Calculated properties

Formula & Symmetry & System & Theory & Remark & Solute–vacancy binding enthalpy at 0 K (positive when the pair is bound) [eV] \\
\hline
N$_{3}$Nb$_{4}$ & I4/mmm & vacancy-mediated silicon diffusion, on Nb's site, paired with a vacancy of Nb & r²SCAN & not checked against measurements & 0.60 \\